First-principles data

Formula  Symmetry  Method  Result
indium gallium aluminum arsenide InGa2AlAs4  Cm  GGA-PBE  mean nearest-neighbour (NN) distance of arsenic for a coordination number of 4 2.535 angstrom
Ga4AlAsP2Sb2  Cm  GGA-PBE  mean nearest-neighbour (NN) distance of arsenic for a coordination number of 4 2.504 angstrom; mean nearest-neighbour (NN) distance of phosphorus for a coordination number of 4 2.425 angstrom
Ga2Al4As3Sb3  Pm  GGA-PBEsol  mean nearest-neighbour (NN) distance of arsenic for a coordination number of 4 2.500 angstrom
BeGeAsP  Pm  GGA-PBE  mean nearest-neighbour (NN) distance of arsenic for a coordination number of 4 2.365 angstrom; mean nearest-neighbour (NN) distance of phosphorus for a coordination number of 4 2.297 angstrom
InAl3N2As2  Pm  GGA-PBE  mean nearest-neighbour (NN) distance of arsenic for a coordination number of 4 2.433 angstrom
Rb2Cd8AsP5  P2/m  GGA-PBE  mean nearest-neighbour (NN) distance of arsenic for a coordination number of 4 2.840 angstrom; mean nearest-neighbour (NN) distance of phosphorus for a coordination number of 4 2.637 angstrom
In3Ga2P3SbAs  Pm  GGA-PBE  mean nearest-neighbour (NN) distance of arsenic for a coordination number of 4 2.578 angstrom; mean nearest-neighbour (NN) distance of antimony for a coordination number of 4 2.718 angstrom
In5AlAs5P  Pmm2  r²SCAN  mean nearest-neighbour (NN) distance of arsenic for a coordination number of 4 2.615 angstrom
In5GaAsN5  Cm  GGA-PBE  mean nearest-neighbour (NN) distance of arsenic for a coordination number of 4 2.502 angstrom; mean nearest-neighbour (NN) distance of nitrogen for a coordination number of 4 2.190 angstrom
ZnSnAsP  Cc  r²SCAN  mean nearest-neighbour (NN) distance of arsenic for a coordination number of 4 2.541 angstrom; mean nearest-neighbour (NN) distance of phosphorus for a coordination number of 4 2.455 angstrom
Fe4SbAs3S4  P1  GGA-PBEsol  mean nearest-neighbour (NN) distance of arsenic for a coordination number of 4 2.409 angstrom
ordered AlAs0.5P0.5  Cm  GGA-PBEsol  mean nearest-neighbour (NN) distance of arsenic for a coordination number of 4 2.442 angstrom; mean nearest-neighbour (NN) distance of phosphorus for a coordination number of 4 2.386 angstrom